{"formula": "4H-silicon carbide", "case": "Ir interstitial defect, 4H polytype, charge 0, spin 1/2, about C1 symmetry, nucleus: Si with 4 C at 1.80 to 1.89 Å, 5.38 Å from the atom with the most spin", "xc": "DD-PBE0 on HSE06 geometries", "remark": "the isotropic part lacks core polarization", "isotropic ²⁹Si hyperfine coupling a [MHz]": -14.1, "axial ²⁹Si hyperfine coupling b (A∥ = a + 2b) [MHz]": -1.41}